Calculations on F6 Po1 Ra1 (space group R-3m) with r2SCAN yield an E_form of -3.02 eV atom⁻¹.
Calculations on H1 N1 Zn1 (space group Pmn21) with G0W0@r²SCAN, before the exciton yield a computed fundamental gap from G0W0 without electron–hole interaction of 2.20 eV.
With PBE, we obtain for C1 Gd2 O1 (space group R-3m) a volume per atom of 16.1 Å³ per atom.
Calculations on Fe1 O8 Rb1 Ti3 (space group Cm) with r²SCAN+U yield a magnetization M of 0.00 Bohr magnetons per atom.
Calculations on Fe1 H2 Lu1 O4 (space group Cc) with r²SCAN+U yield a crystallographic density Dx of 6.40 g/cm³ and an E_hull (compound itself excluded from the hull) of 50 meV per atom.
Calculations on Li4Mg3Hg2 (space group C2/m) with r2SCAN yield a magnetization M of 0.00 Bohr magnetons per atom.
Calculations on Ga1 H3 O3 (space group R3c) with r²SCAN+rVV10 yield a magnetization M of 0.00 Bohr magnetons per atom.
Calculations on Cs2 H6 Na1 Sc1 (space group Fm-3m) with r2SCAN yield an E_form of -0.38 eV atom⁻¹.
With r²SCAN+rVV10, we obtain for Au4 Hg1 P4 Pb1 (space group P21/m) a magnetization M of 0.00 Bohr magnetons per atom.
Calculations on Ca1 Lu3 N3 O1 (space group P4/mmm) with r2SCAN yield an E_form of -2.32 eV atom⁻¹.
With r²SCAN+rVV10, we obtain for Tl2MgNiCl6 (space group P-3m1) a computed band gap Eg of 2.54 eV.
Calculations on Co1 H3 Mn1 (space group Pm-3m) with r2SCAN yield an E_form of -0.02 eV atom⁻¹.
With r²SCAN+rVV10, we obtain for TiBr2Cl (space group P-1) a largest local moment of 0.79 μB, a volume magnetization μ0M of 0.00 T and an energy of the lowest non-ferromagnetic order relative to the ferromagnetic state of -5 meV per magnetic atom.
Calculations on Ba2TaO3N (space group Immm) with HSE06 yield a magnetization M of 0.00 Bohr magnetons per atom.
Calculations on Mg3 O12 Sc2 Si3 (space group Ia-3d) with r2SCAN yield an electronic contribution to the dielectric constant from r2SCAN of 3.26.
Calculations on RbSrSb (space group P4/nmm) with r2SCAN yield a crystallographic density Dx of 3.54 g/cm³ and an E_coh per atom of 2.66 eV atom⁻¹.
With r²SCAN+U, we obtain for In4VF7 (space group Cm) a crystallographic density Dx of 4.66 g/cm³ and an E_hull (compound itself excluded from the hull) of 69 meV per atom.
With HSEsol, we obtain for CdInAlTe4 (space group I-4) an E_form of -0.52 eV atom⁻¹.
Calculations on Ag1 At2 Fr1 (space group I-4m2) with r²SCAN+rVV10 yield a magnetization M of 0.00 Bohr magnetons per atom.
With r²SCAN+U, we obtain for Cr1 O6 Sr2 Tc1 (space group I4/m) a volume per atom of 11.8 Å³ per atom.
With HSE06, we obtain for Cs1 K1 Se1 (space group P4/nmm) a computed smallest direct gap of 2.84 eV, a crystallographic density Dx of 3.17 g/cm³ and an E_hull (compound itself excluded from the hull) of 21 meV per atom.
Calculations on Li2MnCrO4 (space group C2/c) with HSE06 yield a largest local moment of 3.28 μB, a volume magnetization μ0M of 0.00 T and an energy of the lowest non-ferromagnetic order relative to the ferromagnetic state of -51 meV per magnetic atom.
Calculations on H1 P2 Rb3 Zn1 (space group Cm) with r2SCAN yield an E_form of -0.40 eV atom⁻¹.
With r²SCAN+U, we obtain for Cr1 Cu1 O4 (space group P4/nmm) a largest local moment of 0.61 μB, a volume magnetization μ0M of 0.00 T and an energy of the lowest non-ferromagnetic order relative to the ferromagnetic state of -9.5 meV per magnetic atom.
Calculations on Mn4 Nb1 S8 (space group Cm) with r2SCAN yield a largest local moment of 3.96 μB, a volume magnetization μ0M of 0.00 T and an energy of the lowest non-ferromagnetic order relative to the ferromagnetic state of -9 meV per magnetic atom.
With r²SCAN+rVV10, we obtain for Br3 Cu2 Rb1 (space group Cmcm) a crystallographic density Dx of 4.62 g/cm³, an E_hull (compound itself excluded from the hull) of 5 meV per atom and an E_coh per atom of 3.15 eV atom⁻¹.
With HSE06, we obtain for Cu1 K2 N1 (space group Pnma) a magnetization M of 0.00 Bohr magnetons per atom.
With r2SCAN, we obtain for Ca3 Hg3 Pb4 S10 (space group Pm) a crystallographic density Dx of 6.24 g/cm³, an E_hull (compound itself excluded from the hull) of 50 meV per atom and an E_coh per atom of 3.45 eV atom⁻¹.
Calculations on Br6 Ca1 Cd1 Rb2 (space group Fm-3m) with DD-RSH-CAM with spin-orbit coupling yield a computed Eg^dir − Eg (DD-RSH-CAM) of 0.00 eV.
Calculations on LiCuCoF6 (space group Cmmm) with r²SCAN+U yield a crystallographic density Dx of 4.06 g/cm³ and an E_hull (compound itself excluded from the hull) of 22 meV per atom.
Calculations on Co3 Cu1 O6 (space group R32) with r²SCAN+U yield a magnetization M of 0.00 Bohr magnetons per atom.
With r2SCAN, we obtain for Mn1 O4 Rh1 (space group Cmmm) a volume per atom of 9.8 Å³ per atom.